[r2SCAN+U] K₂MnF₅·H₂O [P2₁/m]: shear modulus = 11.1 GPa, Young's modulus = 28.3 GPa, Poisson ratio = 0.27, density = 2.79 g/cm³, hydrostatic bulk modulus = 14.8 GPa, universal anisotropy index = 2.9 [experiment: density 2.75 g/cm³ (flotation)]
[r2SCAN+U] Ba₃Ta₂MoO₉ [P3̄m1]: shear modulus = 97.8 GPa, Young's modulus = 247 GPa, Poisson ratio = 0.27, density = 8.09 g/cm³, hydrostatic bulk modulus = 176 GPa, universal anisotropy index = 0.20
[r2SCAN+U] BaTaV₂O₈ [P1]: shear modulus = 22.7 GPa, Young's modulus = 60.6 GPa, Poisson ratio = 0.33, density = 4.65 g/cm³, hydrostatic bulk modulus = 59.5 GPa, universal anisotropy index = 2.2
[r²SCAN] Ba₃GaO₄F [I4/mcm]: shear modulus = 39.8 GPa, Young's modulus = 103 GPa, Poisson ratio = 0.29, density = 6.12 g/cm³, hydrostatic bulk modulus = 83.0 GPa, universal anisotropy index = 0.34